Calculated properties

Pca2₁ Hf0.75Zr0.25O2 with 6.25% Ge on the cation sites, relaxed lattice parameters and positions (zero stress), one Hf23Zr7Ge2O64 SQS, no configurational averaging by r2SCAN+rVV10 -> Born effective charge Z* of Ge (average) 4.41 e, Born effective charge Z* of Hf (average) 5.21 e, Born effective charge Z* of Zr (average) 5.29 e, Born effective charge Z* of O (average) -2.59 e